Computed values

* BaCdS2O8 in R-3: r2SCAN+D4 (remark: doubtful) hole eff. mass (directional harmonic avg.) 3.514 m_e
* Au-Cu compound AuCu in Pm-3m: optB88-vdW mean density of states in a window of roughly ±0.2 eV centred on EF 0.287 states/eV per atom, average Fermi velocity 12.55 10⁵ m/s
* Cs5AuO2Se in P4/mmm: evGW0@PBEsol calculated electronic band gap 2.45 eV
* Au2Pd3In in P-6m2: DFT-r2SCAN mass density 13.41 g/cm^3, mean distance to the closest neighbouring atom 2.807 Å, lattice parameter a 2.900 Å, lattice parameter c 14.08 Å, mean Pd-site bond distance (CN = 12) 2.842 Å